{"formula": "Cr2Pd3Pt3", "sg": "Fmmm", "case": "spins ferromagnetic", "xc": "N12", "near-Fermi-level density of states (DOS, window half-width ≈ 0.4 eV) [states/eV per atom]": 1.175, "DOS spin polarization near EF [%]": 54.00, "largest single-site spin moment (m_max) [μ_B]": 2.569}